Calculated properties

1. BaZnInGa2 (Imm2): r²SCAN ε2^inter(0.5 eV) 48, ε2^inter(0.75 eV) 22, ε2^inter(1 eV) 17, ε2^inter(1.25 eV) 17, ε2^inter(1.5 eV) 22, ε2^inter(2 eV) 22
2. RbCaAs (P4/nmm): r²SCAN+rVV10 conduction-band effective mass 0.27 mₑ
3. francium silver nickel fluoride (Fr2AgNiF6) (I4/mmm): r²SCAN+U NN Ni–F separation 1.93 angstrom, NN Ag–F separation 2.14 angstrom, NN Fr–F separation 3.02 angstrom
4. Sr2InGa7 intermetallic (P-4m2): r²SCAN real permittivity ε′ at 633 nm 1.5, absorptive part ε2 of the complex permittivity for 633 nm light 28